Calculations on La2Ni2Ir in Cmce with r2SCAN meta-GGA yield a mass density of 9.87 g/cm3, an energy relative to competing phases of 2 meV/atom, a cohesive energy (E_coh) of 5.35 eV atom⁻¹ and a DOS(EF) of 0.50 per eV per atom.
Calculations on the orthorhombic La2MnN3 (101) surface in Immm with r2SCAN+rVV10 (remark: may be polar) yield a surface formation energy of 1.4 J m-2.
With r2SCAN meta-GGA, we obtain for a neutral N vacancy in CeZr2N4 in Pnma (N-rich) a ΔEf of 1.2 eV.
Calculations on monoclinic SnSb2O6(OH)2 in C2/m with r2SCAN+rVV10 yield a heat of formation of -1.5 eV atom⁻¹.
With r2SCAN meta-GGA, we obtain for orthorhombic lutetium oxide hydroxide (LuO(OH)) in Pmn2_1 a bulk modulus B of 118 GPa.
With r2SCAN meta-GGA, we obtain for the Vac_O (q = 0) defect in cubic Ba4Sr4Zn4TaW3O24 in P-43m (O-rich conditions) a ΔEf of -0.2 eV.
Calculations on tetragonal Ba4AcIn2SnO10 in P4/mmm with DFT (PBEsol) yield an atomic volume of 17 Å³ per atom.
With r2SCAN meta-GGA, we obtain for tetragonal Ni30OsSi9 in I4/m an atomic volume of 11 Å³ per atom.
Calculations on cubic calcium dihydride (CaH2) in Fm-3m with HSE06 hybrid DFT yield a HSE06 hole complexity factor of 1.0, a minimum effective mass of holes over all directions at the HSE06 level of 0.30 m_e, a HSE06-calculated hole mass mh along the highest-mass direction of 0.30 m_e, an assured p-type complexity factor at the HSE06 level of 1.0 and an assured hole DOS mass mdh calculated with the HSE06 hybrid functional of 0.29 m_e.
Calculations on triclinic Sr16Ca7HfGeW7O48 in P1 with r2SCANh yield a heat of formation of -3.0 eV atom⁻¹.
With r2SCAN+rVV10, we obtain for cubic LiPt2Al in Fm-3m an atomic volume of 13 Å³ per atom.
With the study of a defect (r2SCAN, against HSE06's band edges, with one trapped carrier's self-interaction removed), we obtain for the Be_Al defect in tetragonal AgAlSnS4 in I-4 a defect formation energy for a midgap Fermi level, minimized over the allowed atomic chemical potentials of 0.42 eV.
With r2SCAN meta-GGA, we obtain for trigonal Na9Al7O14 in P-3m1 a mass density of 3.31 g/cm3, an energy relative to competing phases of 65 meV/atom, a cohesive energy (E_coh) of 5.05 eV atom⁻¹ and a DOS(EF) of 0.02 per eV per atom.
Calculations on the (110) surface of LiNi2Sb in Fm-3m with RPBE (remark: relaxed again to a volume 10% larger than its try's) yield an E_ads(H) from RPBE of -0.52 eV.
Calculations on monoclinic InGa3Sb2As2 in P2_1 with r2SCAN+rVV10 yield a modulus of rigidity (G) of 35 GPa and an E of 89 GPa.
Calculations on tetragonal MgAl2Te4 in I-4 with r2SCAN meta-GGA yield an ε∞ (r2SCAN) of 6.35.